Computed values

Within r2SCAN, monoclinic W2OsRh3 (#13) is found to have a formation energy per atom of -0.18 eV atom⁻¹. Within r2SCAN, orthorhombic AcTh2Ru3 (#59) is found to have a formation energy per atom of -0.35 eV atom⁻¹. Within r2SCAN+U, ZnMo2O4 (C2/c) is found to have a formation energy per atom of -1.79 eV atom⁻¹. perovskite YScO3 was studied in HSE06, where its formation energy per atom equals -3.70 eV atom⁻¹. Ca2Ag2InV3O12 (Cc) was studied in r2SCAN, where its formation energy per atom equals -2.37 eV atom⁻¹. Within r2SCAN, tetragonal LaCoSi (#129) is found to have a formation energy per atom of -0.64 eV atom⁻¹. tetragonal AgZn2GaO4 (#121) was studied in HSE06, where its formation energy per atom equals -1.35 eV atom⁻¹. Within r2SCAN, monoclinic Li2FeCr3O8 (#12) is found to have a formation energy per atom of -2.16 eV atom⁻¹. monoclinic As2OS2 (#14) was studied in HSE06+D3, where its formation energy per atom equals -0.38 eV atom⁻¹. Within r2SCAN, tetragonal BaMgGe (#129) is found to have a formation energy per atom of -0.64 eV atom⁻¹. Within r2SCAN+rVV10, CuNbMo2S6 (Pnma) is found to have a formation energy per atom of -1.00 eV atom⁻¹. monoclinic KBa2IrO6 (#14) was studied in r2SCAN+rVV10, where its formation energy per atom equals -1.95 eV atom⁻¹. trigonal RbNa2Al4Ti6N13 (#164) was studied in r2SCAN, where its formation energy per atom equals -1.45 eV atom⁻¹. trigonal MgPdTeO6 (#149) was studied in r2SCAN, where its formation energy per atom equals -1.34 eV atom⁻¹. KYHf2Te2O12 (P-3) was studied in r2SCAN, where its formation energy per atom equals -2.46 eV atom⁻¹. orthorhombic NiV2O6 (#51) was studied in HSE06, where its formation energy per atom equals -2.19 eV atom⁻¹. Within HSE06, triclinic Ca3BeV12O32 (#1) is found to have a formation energy per atom of -2.59 eV atom⁻¹. hexagonal Nb2CSe2 (#186) was studied in r2SCAN+rVV10, where its formation energy per atom equals -0.89 eV atom⁻¹. Within r2SCAN, monoclinic Ag2HgSiSeS3 (#8) is found to have a formation energy per atom of -0.39 eV atom⁻¹. MgZrTa2N4 (P-3m1) was studied in r2SCAN, where its formation energy per atom equals -1.47 eV atom⁻¹. Within r2SCAN, orthorhombic Zr2Ti6N8Te (#65) is found to have a formation energy per atom of -1.76 eV atom⁻¹. Within r2SCAN, orthorhombic CsSc2Zr2N5 (#65) is found to have a formation energy per atom of -1.57 eV atom⁻¹. Within r2SCAN+rVV10, Cs6SbTe5O11F7 (P-1) is found to have a formation energy per atom of -1.96 eV atom⁻¹. rhombohedral Ba4HfO6 (#167) was studied in r2SCAN0, where its formation energy per atom equals -3.14 eV atom⁻¹.